Simulation summary

Calculations on TaVNi6 (Cmmm) (+3% uniaxial strain along [100]) with HSE06 yield a volume of 11.5 Å³/atom.